Si5C (space group No. 156), (0001) plane strained biaxially by -1.6% by Tersoff (force field) => lowest optical phonon at the zone centre (negative if imaginary) 122.4 cm⁻¹
WV2S6 (space group No. 148) by rVV10 => density of states within about 0.2 eV of the Fermi level 0.666 states/eV per atom, shear modulus (Hill average) 31.15 GPa, Young's modulus (Hill average) 77.39 GPa, elastic constant C11 161.2 GPa, elastic constant C12 26.42 GPa, elastic constant C13 22.11 GPa
CaSnTe2 (space group No. 123) by SCAN0 => computed smallest direct gap 1.217 eV
ZrRu2Sn (space group No. 225), +1% equibiaxial strain in (001), other strain components zero by DFT-HSE06 (remark: doubtful) => computed smallest direct gap 0.457 eV
BaMnPF (space group No. 129) by HISS (remark: doubtful) => computed band gap 1.01 eV
Sn3SeS5 (space group R3), -2.25% uniaxial strain along [11-20] by DFT (LDA) => computed band gap 0.97 eV
Zr3N4 (space group No. 62) by DFT-r2SCAN => lowest optical phonon at the zone centre (negative if imaginary) 60.86 cm⁻¹
layered LiNbO2, ε_[11-20] = -2%, uniaxial by DFT-PBEsol => lowest optical phonon at the zone centre (negative if imaginary) 69.46 cm⁻¹, mean electronic relative permittivity 8.483, long-wavelength refractive index (mean over directions) 2.913